ordered Mg₀.₅Zn₀.₅Po [I4̄2d]
functional: r²SCAN+rVV10
calculated smallest valence-to-conduction band separation at the same k-point: 0.96 eV
calculated electronic band gap Eg with SOC included: 0.22 eV

CsNdHgTe₃ [Cmcm]
functional: r²SCAN+rVV10
remark: 4f levels left out
calculated smallest valence-to-conduction band separation at the same k-point: 1.28 eV
calculated electronic band gap Eg with SOC included: 1.05 eV
calculated minimum direct band gap with spin-orbit coupling: 1.05 eV